{"compound": "MoNb2Se8W", "space_group": "Pm", "system": "-2% biaxial strain parallel to (001)", "method": "r²SCAN+D3(BJ)", "energy relative to the unstrained structure [meV per atom]": 12.90, "average in-plane stress (σ_xx + σ_yy)/2 (tensile > 0) [GPa]": -4.516}
{"compound": "O2Si", "space_group": "P1", "system": "-1% strain applied along the [100] axis", "method": "r2SCAN", "energy relative to the unstrained structure [meV per atom]": 0.704, "σ (uniaxial, tension positive) [GPa]": -1.121}